Computed values

We ran SG4 on In2Al2As3Sb (space group R3m) (+3% uniaxial strain along [1-100], other dimensions held) and found that its lowest optical phonon at the zone centre (negative if imaginary) is 27.98 cm⁻¹. We ran r²SCAN on In<sub>4</sub>AlAs<sub>2</sub>Bi<sub>3</sub> (space group Imm2) and found that its lowest optical phonon at the zone centre (negative if imaginary) is 19.91 cm⁻¹.